Simulation summary

Ba2MnCoO6 (space group P4/mmm)
functional: SevenNet-0 (machine-learned potential)
volume: 12.8 Å3/atom